Calculated properties

[HSE] MgCd3Cu6Si2 [P3m1] (remark: doubtful: it includes the strain energy of another functional's geometry): ΔE_mix vs. P63/mmc Mg2Cu3Si and P63/mmc Cd2Cu3Si = -5.374 meV/atom